## La2MgSn8 [Cmmm]
PBEsol results
electronic density of states near the Fermi level (within about 0.4 eV): 0.547 states/eV per atom

## VW2Si6 [Immm], (010) surface, 3.9 Å film
PBEsol results
net magnetization: 0.1 μB per atom

## OSSi2Sr6 [C2/m]
r²SCAN results
electron effective mass: 0.29 mₑ

## NaMg2AlSe4 [I-42m]
BLYP+D3 results
electron effective mass: 0.21 mₑ

## Mg7NiO8 [P4/mmm], neutral Va_Mg (site 1 of 4), 32-atom cell
HISS results
calculated gap between the highest occupied and lowest unoccupied levels: 0.138 eV
net spin magnetic moment per cell: 2 μB
maximum atom-resolved spin moment: 1.339 μB

## AlMoPd6 [P4/mmm], neutral Va_Mo, 32-atom cell
PBEsol+DMFT results
max. long-lived d moment (PM state): 0.286 μB
max. d-shell μ_inst: 1.862 μB

## (11-20) MgPbS3Sn surface [P3m1], 7.9 Å film
PBEsol results
ionization potential (IP): 4.7 eV

## Ba4CuH12Zn [Cmmm]
r²SCAN results
V/N: 14 Å³/atom

## (11-20) Ag2PdSn surface [P-6m2], 7.5 Å film
r²SCAN results
calculated electronic band gap: 0.0 eV

## rutile MoO2 [P42/mnm], (110) surface, 13.9 Å film
PBEsol results
electronic density of states near the Fermi level (within about 0.2 eV): 0.431 states/eV per atom

## Al2SeSi2Te [P2/m]
r²SCANh results
remark: doubtful: it includes the strain energy of another functional's geometry
ΔE_mix vs. R-3m AlSiTe and R-3m AlSiSe: 0.322 meV atom⁻¹

## Ti4WIn3 [P4/mmm]
v2-sregTM results
electronic density of states near the Fermi level (within about 0.4 eV): 0.756 states/eV per atom